ordered Ba<sub>0.5</sub>Sr<sub>0.5</sub>TiO<sub>3</sub> in Pm, #6, +2.4% (001) biaxial strain by CHGNet 0.3.0 (machine-learned potential) → strain energy 4.478 meV/atom, mean in-plane stress (negative in compression) 3.128 GPa
zirconium disulfide, isolated sheet, uniaxially strained by -1.5% along a shortest lattice vector by PET-OMAD-S+D3(BJ) (machine-learned potential) → strain energy 1.991 meV/atom, uniaxial membrane stress (negative in compression) -1.147 N/m